DFT results

adsorbate-free Pd (111) facet, surface Pd atom (bonded to 9 Pd, and to C of the adsorbate; 0.1 Å above the adsorbate-free surface's top heavy atom) beside intact adsorbed hexafluoroacetylacetone (enol), at a coverage of 0.95/nm²
functional: PBEsol ΔSCF on r2SCAN+rVV10 geometries
remark: its lab check passed, but had no case like this
BE(Pd 3d5/2) relative to the Fermi edge with single-line experimental calibration: 335.60 eV
Pd 3d5/2 core-level shift with respect to the substrate line: 0.51 eV